Calculated properties

According to r2SCAN+rVV10, the reaction SiH3Cl(g) → SiH3* + Cl* (dissociative adsorption) at two neighbouring rebonded atoms at a step's foot (bare Si and bare Si) on Si(001)-(2×1):H surface with SB steps of the rebonded type, bare only at the reaction site (in-plane supercell area 4.73 nm²) has a transition-state interatomic distance of the Si–Si bond made in the reaction of 3.04 Å, a R(Cl-Si) in the transition-state geometry, new bond of 2.36 Å, a TS bond length of the Si–Cl bond that is cleaved of 2.23 Å and a lower bound on the magnitude of the imaginary frequency at the transition state of 147 cm^-1.